Ti6CN3 (P21/m)
functional: r2SCAN
cell volume per atom: 11.1 Å^3/atom